At the optB88-vdW//rev-vdW-DF2 level, IrCl(CO) adsorbed on Si-terminated IrSi(011) (axes b < a < c) (remark: the same calculation in rev-vdW-DF2 missed its lab check; some starts fell apart, so it may be short-lived) shows a formation energy E_f with respect to solid iridium and gaseous CH4, H2O, HCl and H2 of 0.29 eV.

According to r2SCAN, a Zn atom (neighbours O at 1.93, 1.99 and 2.02 Å; nearest metal In at 2.80 Å; 1.91 Å from the defect) at an O vacancy (charge +1; the missing O was bonded to 4 Zn; nearest metals Zn at 1.9 Å, Zn at 1.9 Å, Zn at 2.0 Å, Zn at 2.4 Å and Zn at 3.4 Å) in In-Zn-O in the amorphous phase (In:Zn at. ratio 1:2) (remark: not checked against measurements; a learned potential made the glass; it may ionize in a larger cell; the isotropic part lacks core polarization; this form is never the stable one in HSE06) has a ⁶⁷Zn isotropic hyperfine parameter A_iso of 111 MHz, a smallest-magnitude principal value of the ⁶⁷Zn hyperfine tensor of 105 MHz, an intermediate-magnitude ⁶⁷Zn A-tensor principal component of 108 MHz and a zinc-67 principal hyperfine parameter A of largest magnitude of 119 MHz.

According to B3LYP-D4/C-PCM with no outer waters, Fe(S2O3)(H2O)5⁺ (aq) (octahedral, sextet, ligand bound by 1 S; ligand, in any protonation state: thiosulfate) has a length of the iron–sulfur bond to the ligand of 2.325 Å, a shortest bond distance between iron and an aqua ligand of 2.076 Å and a longest Fe–OH2 bond length of 2.146 Å.

According to optB88-vdW//rev-vdW-DF2, the dissociation of Al(Me-amd)I* into AlI* and Me-amd* on Al/Rh-terminated RhAl(110) (Me-amd: N,N'-dimethylacetamidinate) (remark: this method puts whole depositions too far uphill; a pose with a barely broken bond is lower) has a reaction energy for separately adsorbed reactants and products of 0.58 eV.

According to r²SCAN-D4//rev-vdW-DF2, the sublimation Ga2(NMe2)4(Me)2(s) → Ga2(NMe2)4(Me)2(g) (type: molecular crystal, space group: P21/c, Z (primitive): 4, model: ordered (actual crystal disordered)) (remark: the same calculation in rev-vdW-DF2 missed its lab check on differences between like compounds) has a sublimation energy at 0 K without ZPE of 103.3 kJ mol⁻¹, a molar sublimation enthalpy Δ_subH_m(298 K) of 99.7 kJ mol⁻¹ and a D4 vdW part of the vibrationless sublimation energy of 68.1 kJ mol⁻¹.

According to LAK on r²SCAN geometries, a Zn atom (bonded to 4 O at 1.92 to 2.02 Å) in amorphous InGaZnO4 generated with a cooling rate of 3 K/ps (sample 3, generated by quenching, no defect introduced) (remark: such values missed their lab check; a learned potential made the glass) has a ⁶⁷Zn quadrupolar coupling constant C_Q of 26.1 MHz.

According to HSE06 ΔSCF on r²SCAN geometries, an O(i)-Sn(Si) pair in quartz (SiO2) (space group P3_221, No. 154) (charge 0, atom: O with 1 O at 1.52 Å and 1 Sn at 1.97 Å, part of the defect) (remark: such values missed their lab check) has an O 1s core-level shift relative to the perfect crystal of 0.63 eV.

According to r²SCAN+rVV10//rev-vdW-DF2, the CHCHCHCHCHC* → CHCHCHCHC* + CH* step on the Al-terminated (110) facet of γ-TiAl (remark: the same calculation in rev-vdW-DF2 missed its lab check; the slab's lower magnetic state isn't used) has a reaction barrier measured from the adsorbed reactant of 0.64 eV.

At the rev-vdW-DF2 level, *MoOCl2 → *MoCl2 + *O on t-MoSi2(112) (tetragonal phase, Si-terminated) (remark: this method missed its lab check) shows a reaction barrier measured from the adsorbed reactant of 0.26 eV.

According to ωB97M-V/SMD//B3LYP-D4, the first intermediate in the aqueous cleavage of the Si-O bond of Si(OH)F2-OSiH3 (a cluster model of SiO2) by water (helped by H3PO4) (3 further explicit waters, etchant at 1 mol/L, associative path; at this point: adduct) has a Si-O Wiberg bond order (bond to the leaving group) of 0.71, a partial charge on the central Si from IAO population analysis of 1.99 e and an intrinsic atomic orbital (IAO) charge of the departing oxygen of -1.03 e.

At the transition-state theory on PBE0-D3(BJ) level, the gas-phase reaction SiHCl3 + H2O → SiCl3(OH) + H2 (remark: not checked against measurements; the barrier from the reactants' complex may be much higher) shows a log10 of the effective first-order rate constant in s⁻¹ for 100 Pa of coreactant at 200 °C of -11.9, a log10 of the effective first-order rate constant in s⁻¹ for 100 Pa of coreactant at 300 °C of -9.4 and a log10 of the effective first-order rate constant in s⁻¹ for 100 Pa of coreactant at 400 °C of -7.5.

According to ωB97M-V//r²SCAN+rVV10, the reaction C2H2(g) → C2H2* (addition to dangling bonds; one C atom bonds to each site) at two neighbouring rebonded atoms at a step's foot (bare Si and bare Si) on otherwise H-covered Si(001)-(2×1) with SB steps (rebonded) (cell cross-section 4.73 nm² parallel to the surface) (remark: r2SCAN+rVV10 missed its lab check on barriers; a barrierless path may exist) has an activation barrier relative to the adsorbed state of 0.09 eV, an ETS relative to separated reactants of -0.78 eV, a barrier for the reverse reaction of 2.75 eV and a ΔE‡_overall, largest rise from any state to a subsequent one of 0.09 eV.